Computed values

compound	symmetry	case	theory	electron affinity [eV]
HgCd2Te3	Imm2, No. 44	(010) slab, film thickness 13.8 Å	optB86b-vdW	4.45
ZrHfSSe3	Cm, No. 8	nanosheet, 1L nanosheet	r2SCAN+D3(BJ)	5.09
BaO6Br2	C2/c, No. 15	(010) slab, film thickness 8.1 Å	r2SCAN+rVV10	3.17
Zn3MgTe4	P3m1, No. 156	(11-20) slab, film thickness 6.5 Å	GAM	3.24